Computed values

Crystal; Case; Theory; Remark; Energy of the equally strained parent crystal relative to the unstrained bulk monoclinic (P21/c) phase [meV per cation]
free-standing Hf0.5Zr0.5O2 slab (parent phase: polar orthorhombic Pca21, orientation: (001), cation layers: 6); polar axis c, Hf and Zr in alternate planes, at -3% biaxial strain, bare, faces named by its polarization as cut; r2SCAN on r2SCAN+rVV10 geometries; not checked against measurements; 165.9
(111) slab in vacuum with 5 cation layers cleaved from bulk cubic ZrO2 (space group P-43m); at -6% biaxial strain, bare, held to its symmetry; r2SCAN on r2SCAN+rVV10 geometries; not checked against measurements; 291.6
slab model of the tetragonal HfO2 (112) surface (P42/nmc, free-standing, 8 cation layers); indexed on a 3.6 × 3.6 × 5.2 Å cell, at +1.5% biaxial strain, bare; LDA on r2SCAN+rVV10 geometries; not checked against measurements; 142.3